{"formula": "cubic gallium(III) phosphide", "case": "P_Ga center, charge +1, spin 1/2, about C3v symmetry, nucleus: Ga with 4 P at 2.36 Å, 5.87 Å from the atom with the most spin, mean of 3 alike", "xc": "r2SCAN on HSE06 geometries", "net spin on the atom (in its Voronoi cell) [electrons]": 0.008}